Computed values

| Compound | Space group | Theory | Remark | Alloy formation enthalpy from the Cm parent compounds MgCdZnO3 and MgCdCaO3 [meV/atom] |
|---|---|---|---|---|
| Mg2Cd2CaZnO6 | Cm | LDA | doubtful: it includes the strain energy of another functional's geometry | 22.79 |